First-principles data

Compound & Symmetry & Case & Method & Remark & Local magnetic moment of the Re defect atom along the cell's [μB] \\
\hline
RuAl & #221 & rhenium substitutional on ruthenium & DFT-PBEsol & it's magnetic in only some functionals & 0.00 \\